Simulation summary

crystal  case  method  remark  interfacial O–Cr contact density (O in the film, Cr in the electrode) [per nm²]  minimum distance between O in the film and Cr in the electrode [Å]  mean separation of film O and electrode Cr atoms in contact across the interface [Å]  interfacial Zr–Cr contact density (Zr in the film, Cr in the electrode) [per nm²]  minimum distance between Zr in the film and Cr in the electrode [Å]  mean separation of film Zr and electrode Cr atoms in contact across the interface [Å]
short-circuited Cr(110)/Pca2_1-ZrO2(001)/Cr(110) heterostructure  8 cation planes thick, bcc Cr strained to fit the film, abrupt single-domain model, polarization counted from cubic fluorite, at the interface that the polarization points away from  r2SCAN+rVV10  not checked against measurements  23.8  1.89  2.02  32.5  2.85  3.24